Computed values

compound & space group & theory & optical reflectivity R at 450 nm [%] & optical reflectivity R at 550 nm [%] & optical reflectivity R at 633 nm [%] & optical reflectivity R at 650 nm [%] \\
\hline
BaGa$_{2}$In & Pnma, #62 & r2SCAN meta-GGA & 55 & 57 & 58 & 58 \\
CeIrGe & Pnma & r2SCAN meta-GGA & 47 & 53 & 53 & 53 \\
BiCSiY$_{4}$ & Cmcm, #63 & r2SCAN meta-GGA & 39 & 41 & 39 & 39 \\
Ca$_{3}$Ge$_{2}$In$_{3}$Ni & P-62m, #189 & r2SCAN meta-GGA & 50 & 59 & 59 & 58 \\
P$_{3}$PdSi$_{2}$ & Imm2, #44 & r2SCAN meta-GGA & 46 & 42 & 36 & 36 \\
Mg$_{3}$Ni$_{4}$Sc & P4/mmm, #123 & r2SCAN meta-GGA & 40 & 53 & 61 & 61 \\
Al$_{2}$Ga$_{2}$La & P4/nmm, #129 & r2SCAN meta-GGA & 62 & 59 & 61 & 61 \\
Ir$_{4}$La$_{3}$Zn$_{7}$ & C2/m, #12 & r2SCAN meta-GGA & 55 & 58 & 58 & 58 \\
Al$_{8}$CoLa$_{2}$ & P4/mmm, #123 & r2SCAN meta-GGA & 60 & 58 & 61 & 61 \\
η-TiNi3 & P63/mmc & r2SCAN meta-GGA & 69 & 67 & 65 & 64 \\
BaMn$_{2}$S$_{5}$Y & P4/mmm, #123 & r2SCAN meta-GGA & 30 & 24 & 22 & 22 \\
K2InTe2 & Cmc21 & r2SCAN+rVV10 & 25 & 22 & 22 & 22 \\
Ba6Sn2Ge & P-62m & r2SCAN meta-GGA & 44 & 43 & 45 & 47 \\
AsHfNi & Pnma, #62 & r2SCAN meta-GGA & 45 & 47 & 49 & 50 \\
NbPt$_{2}$Zn & P4/mmm, #123 & r2SCAN meta-GGA & 52 & 58 & 58 & 58 \\
La$_{2}$MgRh$_{3}$Sb$_{4}$ & P-4m2, #115 & r2SCAN meta-GGA & 44 & 42 & 41 & 41 \\
As$_{2}$CaMg$_{2}$Pd$_{2}$ & R-3m, #166 & r2SCAN meta-GGA & 36 & 35 & 43 & 43 \\
Zr6AgAu & Pm-3 & r2SCAN meta-GGA & 58 & 70 & 70 & 71 \\
Ba$_{2}$BiO$_{6}$Pt & Fm-3m, #225 & r2SCAN meta-GGA & 31 & 25 & 19 & 18 \\
AgGa$_{2}$GeSr & Imm2, #44 & r2SCAN meta-GGA & 57 & 57 & 52 & 51 \\
Y2RhSe & Cmcm & r2SCAN meta-GGA & 35 & 44 & 49 & 48 \\
ScCuAu4Al2 & R-3m & r2SCAN meta-GGA & 53 & 54 & 63 & 66 \\
InRh$_{5}$Si$_{2}$Y$_{2}$ & P4/mbm, #127 & r2SCAN meta-GGA & 42 & 52 & 55 & 56 \\
Al$_{2}$BRu$_{2}$Y & P4/mmm, #123 & r2SCAN meta-GGA & 36 & 39 & 41 & 42 \\
La$_{2}$Rh$_{2}$Sn & P4/mbm, #127 & r2SCAN meta-GGA & 52 & 49 & 54 & 57 \\
AlNi$_{8}$P$_{2}$ & Immm, #71 & r2SCAN meta-GGA & 47 & 56 & 61 & 62 \\
NbRh$_{2}$ & Pnma, #62 & r2SCAN meta-GGA & 60 & 59 & 59 & 59 \\
Au$_{2}$Ba$_{3}$Pt & Cmmm, #65 & r2SCAN meta-GGA & 39 & 37 & 27 & 26 \\
AgAl$_{6}$Au$_{12}$ & R-3, #148 & r2SCAN meta-GGA & 66 & 69 & 71 & 72 \\
Ni$_{5}$Pt$_{4}$Rh & P4/mmm, #123 & r2SCAN meta-GGA & 66 & 69 & 72 & 72 \\
P$_{5}$SeSr$_{8}$ & I-4, #82 & r2SCAN+rVV10 & 35 & 24 & 20 & 19 \\
Bi$_{2}$Pd$_{4}$Sr$_{3}$ & C2/m, #12 & r2SCAN+rVV10 & 41 & 48 & 52 & 52 \\